Simulation summary

[DFT-PBEsol] NbWGe2Si2 (P4mm): mean density of states in a window of roughly ±0.2 eV centred on E_F = 0.259 states/eV per atom, Voigt–Reuss–Hill shear modulus = 151.6 GPa, Hill Young's modulus E_H = 358.3 GPa, C11 = 312.6 GPa, C12 = 141.8 GPa, C13 = 95.04 GPa
[DFT (r2SCAN)] Rh-Zn-Al compound Rh2ZnAl (P4/mmm, tetragonal): mean density of states in a window of roughly ±0.2 eV centred on E_F = 0.256 states/eV per atom, Fermi velocity averaged over the Fermi surface = 7.822 10⁵ m/s